Computed values

MACE-MPA-0 (machine-learned potential) run on CaF2-type NiSi2, (111)-plane biaxial strain: +1.2% finished: energy relative to the unstrained cell = 2.713 meV/atom, mean in-plane stress, positive in tension = 2.640 GPa
DFT-LDA run on Cu2InAlSe4 in I-4, (001)-plane biaxial strain: +0.75% finished: energy relative to the unstrained cell = 0.518 meV/atom, mean in-plane stress, positive in tension = 0.560 GPa
GFN1-xTB (tight binding) run on InGa3P3As in Amm2, +0.5% uniaxial strain parallel to [001] finished: energy relative to the unstrained cell = 0.111 meV/atom, uniaxial stress, positive in tension = 0.314 GPa
GGA-PBEsol run on Ga5AlP4As2 in P3m1, -1% uniaxial strain along [11-20] finished: energy relative to the unstrained cell = 0.796 meV/atom, uniaxial stress, positive in tension = -1.203 GPa
r²SCAN run on Cs2Na2Mg4SbAs3 in I4mm, (001)-plane biaxial strain: -1.2% finished: energy relative to the unstrained cell = 1.658 meV/atom, mean in-plane stress, positive in tension = -0.735 GPa
GFN1-xTB (tight binding) run on WMoS3Se in P3m1, +3.6% axial strain along [0001] at fixed cross-section (remark: doubtful: it relaxed to a cell whose proportions differ from the given one's by over 8%) finished: energy relative to the unstrained cell = 5.053 meV/atom, uniaxial stress, positive in tension = 2.248 GPa
MEAM (force field) run on AlN, (11-20)-plane biaxial strain: -1.5% finished: energy relative to the unstrained cell = 3.057 meV/atom, mean in-plane stress, positive in tension = -2.543 GPa
PET-MAD-S 1.6 (machine-learned potential) run on CdAl4As4S in R3m, (0001)-plane biaxial strain: +1.5% finished: energy relative to the unstrained cell = 4.540 meV/atom, mean in-plane stress, positive in tension = 2.040 GPa
PBEsol+D3 run on LiZnP in F-43m, (111)-plane biaxial strain: -3%, cell clamped out of plane finished: energy relative to the unstrained cell = 16.62 meV/atom, mean in-plane stress, positive in tension = -6.337 GPa
r²SCAN run on Na4ZnAs2 in R-3m, (0001)-plane biaxial strain: -2.4% finished: energy relative to the unstrained cell = 5.685 meV/atom, mean in-plane stress, positive in tension = -1.491 GPa
HSE run on Cu2GeS3 in Imm2, -1.5% uniaxial strain parallel to [010] finished: energy relative to the unstrained cell = 1.335 meV/atom, uniaxial stress, positive in tension = -1.537 GPa
PET-OMAD-S (machine-learned potential) run on BeHg4Se5 in I-4, (001)-plane biaxial strain: -2% finished: energy relative to the unstrained cell = 3.171 meV/atom, mean in-plane stress, positive in tension = -1.006 GPa
GGA-PBEsol run on ZrGeO4 in I41/amd, (001)-plane biaxial strain: +1%, cell clamped out of plane finished: energy relative to the unstrained cell = 3.061 meV/atom, mean in-plane stress, positive in tension = 4.058 GPa
PET-OMAD-S (machine-learned potential) run on GaBP2 in P3m1, +0.8% biaxial strain in the (10-10) plane finished: energy relative to the unstrained cell = 1.498 meV/atom, mean in-plane stress, positive in tension = 1.930 GPa
Stillinger-Weber (force field) run on CdHg2Zn2Se5 in I-4m2, (001)-plane biaxial strain: +1% finished: energy relative to the unstrained cell = 1.366 meV/atom, mean in-plane stress, positive in tension = 0.845 GPa
GGA-PBEsol run on CsAuMgTe2 in Cmme, (010)-plane biaxial strain: -1.5% finished: energy relative to the unstrained cell = 1.304 meV/atom, mean in-plane stress, positive in tension = -0.413 GPa
PET-OMat-S (machine-learned potential) run on Cu2InGaS4 in I-4, sheared by +5.4% between the [001] and [110] axes finished: energy relative to the unstrained cell = 7.524 meV/atom, shear stress = 2.223 GPa
MACE-MPA-0 (machine-learned potential) run on ordered AgCl0.75Br0.25 in I-42m, +1.5% axial strain along [001] at fixed cross-section finished: energy relative to the unstrained cell = 0.657 meV/atom, uniaxial stress, positive in tension = 0.483 GPa
PET-MAD-S 1.6 (machine-learned potential) run on MoIr3 in P63/mmc, +1.2% biaxial strain in the (11-20) plane finished: energy relative to the unstrained cell = 7.854 meV/atom, mean in-plane stress, positive in tension = 6.951 GPa
PET-OMAD-S (machine-learned potential) run on wurtzite InAs in P63mc, -4.5% biaxial strain in the (0001) plane, other dimensions held finished: energy relative to the unstrained cell = 51.23 meV/atom, mean in-plane stress, positive in tension = -7.164 GPa
rigid-ion Morse (force field) run on MgSiO3 post-perovskite, +2% axial strain along [010] at fixed cross-section finished: energy relative to the unstrained cell = 4.039 meV/atom, uniaxial stress, positive in tension = 7.320 GPa
GGA-PBEsol run on Mg2HgZn2Se5 in R3m, +1% uniaxial strain parallel to [11-20] finished: energy relative to the unstrained cell = 0.401 meV/atom, uniaxial stress, positive in tension = 0.512 GPa
DFT-LDA run on Al2BAs3 in P3m1, +0.5% uniaxial strain parallel to [0001] finished: energy relative to the unstrained cell = 0.243 meV/atom, uniaxial stress, positive in tension = 0.902 GPa
PET-MAD-S 1.6 (machine-learned potential) run on InAl2N3 in Imm2, +1% biaxial strain in the (010) plane finished: energy relative to the unstrained cell = 3.008 meV/atom, mean in-plane stress, positive in tension = 3.945 GPa